Simulation summary

At the PBEsol level, the (100) surface of Sc3Mo4 (I4/mmm) (6.3 Å film) shows an electron work function of 3.8 eV.

At the PBEsol level, a (100) slab of copper indium telluride (Pmn2$_1$, #31) (11.0 Å film) shows an E$_{vac}$ − E$_{VBM}$ of 4.6 eV.